DFT results

Calculations on Co2CuAl3 (space group P4/mmm) with r2SCAN + spin-orbit coupling yield an orbital moment per Co atom (M ∥ a) of 0.027 μ_B and a cobalt orbital moment m_orb for S ∥ c of 0.026 μ_B.
With r2SCAN + spin-orbit coupling, we obtain for HfCrAs (space group No. 189) a hafnium orbital moment m_orb for S ∥ c of -0.028 μ_B, a chromium orbital moment m_orb for S ∥ c of -0.008 μ_B, an orbital moment per Hf atom (M ∥ a) of -0.026 μ_B and an orbital moment per Cr atom (M ∥ a) of -0.004 μ_B.
With r2SCAN + spin-orbit coupling, we obtain for YCo2RhB2 (space group No. 65) a cobalt orbital moment m_orb for S ∥ c of 0.027 μ_B.
Calculations on Mn3Pd3Au2 (space group No. 47) with r2SCAN + spin-orbit coupling yield a gold orbital moment m_orb for S ∥ c of 0.012 μ_B.
Calculations on V2CrMn3 (space group P4/mmm) with r2SCAN + spin-orbit coupling yield a chromium orbital moment m_orb for S ∥ c of -0.015 μ_B and an orbital moment per Cr atom (M ∥ a) of -0.015 μ_B.
Calculations on CrFeGe2 (space group No. 4) with r2SCAN + spin-orbit coupling yield a m_orb(Cr) for M ∥ b of 0.003 μ_B, a m_orb(Fe) for M ∥ b of 0.063 μ_B, a Cr orbital magnetic moment (spin quantization axis along [1 0 0.69]) of 0.003 μ_B and a Fe orbital magnetic moment (spin quantization axis along [1 0 0.69]) of 0.067 μ_B.
Calculations on CoPt6Cu (space group No. 123) with r2SCAN + spin-orbit coupling yield an orbital moment per Co atom (M ∥ a) of 0.043 μ_B and a cobalt orbital moment m_orb for S ∥ c of 0.029 μ_B.
With r2SCAN + spin-orbit coupling, we obtain for FeAsSe (space group Pmn21) a m_orb(Fe) for M ∥ b of 0.030 μ_B and an orbital moment per Fe atom (M ∥ a) of 0.026 μ_B.